With PET-MAD, on structures that it relaxed and DFT didn't, we obtain for a Ti₃Ga₂N₂(0001) slab in #164 (remark: on (0001), next to Ga) a MLIP energy of adjacent coadsorbed H₂ fragments (MLIP-relaxed structures) of -0.22 eV.